Simulation summary

Crystal; Symmetry; System; Method; Result
MgAgI3; R-3; -; mTASK; electron effective mass m* 1.79 m_0
MgRh5; R32; -; HSE12s; calculated E_g 0.00 eV
HfPd2; Fmmm; -; DFT (LDA); volume 16.0 A^3/atom
In3Al2Sb2As3; R3m; -1% axial strain in the [1-100] direction; DFT (r2SCAN); "length of lattice vector a 4.303 Å; unit cell dimension c 53.24 Å; theoretical density 5.023 g cm⁻³; mean nearest-neighbor separation 2.590 Å; shortest Sb–neighbor distance in the first coordination shell 2.648 Å; d_max from Sb to its first coordination shell 2.833 Å"